DFT results

Within LAK on r2SCAN geometries, zinc-blende SiC (3C, F-43m) with 3.12% Ge substitution on the C sublattice (1.5×10²¹ dopants/cm³) (periodic dopants in charge state q = 0, undoped lattice parameters from r2SCAN, w/o SOC) (remark: not checked against measurements; the valence band edge is ill-defined) is found to have a calculated mean energy of the Ge p level in the gap (above the valence band edge) of 0.14 eV, a calculated bottom of the Ge p level in the gap (above the valence band edge) of -0.15 eV, a calculated top of the Ge p level in the gap (above the valence band edge) of 0.43 eV, a Ge p gap-state occupancy of 100 % and a share on Ge of the Ge p level in the gap of 27 %.